Calculated properties

Calculations on Fe38O39 (space group P-1, triclinic) with r²SCAN+U yield a mass density of 5.77 g/cm3 and a decomposition energy (negative if stable) of 26 meV per atom.
Calculations on ordered Cd0.75Zn0.25Se (space group P-43m, cubic) with r²SCAN+rVV10 yield a mass density of 5.57 g/cm3, a decomposition energy (negative if stable) of 9 meV per atom and an atomisation energy per atom of 2.80 eV per atom.
Measurements on CuAlSe2 (I-42d) find a density of 4.7 g/cm³ (chalcopyrite). With r²SCAN+rVV10, we obtain for chalcopyrite CuAlSe2 a mass density of 4.83 g/cm3, a decomposition energy (negative if stable) of -35 meV per atom and an atomisation energy per atom of 4.06 eV per atom.
Calculations on Pb3TiO5 (space group Pmmn, orthorhombic) with r²SCAN+rVV10 yield a mass density of 8.62 g/cm3, a decomposition energy (negative if stable) of 13 meV per atom and an atomisation energy per atom of 5.16 eV per atom.
With r²SCAN+rVV10, we obtain for Ca8Bi4H2O (space group I4/mmm, tetragonal) a mass density of 5.26 g/cm3, a decomposition energy (negative if stable) of 3 meV per atom and an atomisation energy per atom of 3.69 eV per atom.
Calculations on Li4Ni3O3F4 (space group I4/mmm, tetragonal) with r²SCAN+U yield a mass density of 4.49 g/cm3 and a decomposition energy (negative if stable) of 32 meV per atom.
Experimentally, ZrSi (Pnma) has a density of 5.69 g/cm³ (B27, calculated from X-ray cell). With r2SCAN, we obtain for alpha-ZrSi (space group Pnma, orthorhombic) a mass density of 5.61 g/cm3, a decomposition energy (negative if stable) of -102 meV per atom, an atomisation energy per atom of 6.15 eV per atom and a DOS(EF) of 0.22 per eV per atom.
With r²SCAN+rVV10, we obtain for double perovskite LiLa2RuO6 a mass density of 6.62 g/cm3, a decomposition energy (negative if stable) of -58 meV per atom and an atomisation energy per atom of 6.16 eV per atom.
Calculations on MnCu7 (space group Fm-3m, cubic) with r2SCAN yield a mass density of 8.72 g/cm3, a decomposition energy (negative if stable) of 37 meV per atom, an atomisation energy per atom of 3.80 eV per atom and a DOS(EF) of 0.33 per eV per atom.
With r2SCAN, we obtain for KPaAs2 (space group R-3m) a mass density of 5.82 g/cm3, a decomposition energy (negative if stable) of -108 meV per atom and an atomisation energy per atom of 4.27 eV per atom.
With r2SCAN, we obtain for MnFe2Al3 (space group P4/mmm, tetragonal) (ISPIN = 1) a mass density of 5.87 g/cm3, an atomisation energy per atom of 3.88 eV per atom and a DOS(EF) of 1.306 per eV per atom.
When Li2NiF4 (inverse spinel, Fd-3m) is measured, the density is 3.44 g/cm³. With r²SCAN+U, we obtain for inverse spinel Li2NiF4 (space group P4_122, tetragonal) a mass density of 3.49 g/cm3.
Calculations on Ge2VO6 (space group C2/c, monoclinic) with r²SCAN+U yield a mass density of 4.28 g/cm3 and a decomposition energy (negative if stable) of 97 meV per atom.
With r2SCAN, we obtain for BaNdEuNbO6 (space group P-1, triclinic) a mass density of 6.78 g/cm3 and a decomposition energy (negative if stable) of 42 meV per atom.
Calculations on MgAlCrS4 (space group Imma, orthorhombic) with r2SCAN yield a mass density of 2.92 g/cm3, a decomposition energy (negative if stable) of 5 meV per atom and an atomisation energy per atom of 4.26 eV per atom.
Calculations on Li3WO4 (space group P2/c, monoclinic) with r2SCAN yield a mass density of 6.28 g/cm3, a decomposition energy (negative if stable) of 92 meV per atom and an atomisation energy per atom of 5.26 eV per atom.
Calculations on LaSbS3 (space group Pna2_1, orthorhombic) with r2SCAN yield a mass density of 4.61 g/cm3, a decomposition energy (negative if stable) of 51 meV per atom and an atomisation energy per atom of 4.43 eV per atom.
Calculations on Ba2NF (space group R-3m, rhombohedral) with r2SCAN yield a mass density of 5.57 g/cm3, a decomposition energy (negative if stable) of -3 meV per atom and an atomisation energy per atom of 4.40 eV per atom.
Calculations on MnZn2Ga (space group P4/mmm, tetragonal) with r2SCAN yield a mass density of 7.59 g/cm3, a decomposition energy (negative if stable) of -2 meV per atom, an atomisation energy per atom of 2.38 eV per atom and a DOS(EF) of 0.31 per eV per atom.
With r2SCAN, we obtain for quaternary Heusler VFeCoAl (space group F-43m, cubic) a mass density of 6.80 g/cm3, a decomposition energy (negative if stable) of 11 meV per atom, an atomisation energy per atom of 4.75 eV per atom and a DOS(EF) of 0.35 per eV per atom.
Experimentally, CrSi2 (P6222) has a density of 4.93 g/cm³ (298 K, experimental, not X-ray). Calculations on C40 CrSi2 (space group P6_222, hexagonal) with r2SCAN yield a mass density of 5.17 g/cm3, a decomposition energy (negative if stable) of 21 meV per atom and an atomisation energy per atom of 4.51 eV per atom.
Measurements on Rb2Te (phase not stated) find a density of 3.62 g/cm³ (pycnometric). With r²SCAN+rVV10, we obtain for cubic Rb2Te a mass density of 3.26 g/cm3, a decomposition energy (negative if stable) of 8 meV per atom and an atomisation energy per atom of 2.58 eV per atom.
With r2SCAN, we obtain for HfTi5C5 (space group C2/m, monoclinic) a mass density of 6.24 g/cm3, a decomposition energy (negative if stable) of 75 meV per atom, an atomisation energy per atom of 7.09 eV per atom and a DOS(EF) of 0.34 per eV per atom.
With r2SCAN, we obtain for ScHf2N3 (space group P-3m1, trigonal) a mass density of 10.68 g/cm3, a decomposition energy (negative if stable) of 11 meV per atom, an atomisation energy per atom of 7.22 eV per atom and a DOS(EF) of 0.24 per eV per atom.